{"compound": "SiH3CH3 adsorbed on Si-terminated C54-TiSi2(111) precovered with 1.7 C6H6 per nm²", "system": "1.82 nm² cell", "method": "rev-vdW-DF2", "remark": "an adsorbed state may be short-lived", "d(Si_ads–Ti_surf), shortest [Å]": 2.78, "shortest Si-Si bond length at the adsorbate/surface interface [Å]": 2.83, "d(H_ads–Si_surf), shortest [Å]": 1.77, "d(H_ads–Ti_surf), shortest [Å]": 1.85, "C–H bond length in the adsorbate [Å]": 1.10, "C–Si bond length in the adsorbate [Å]": 1.90}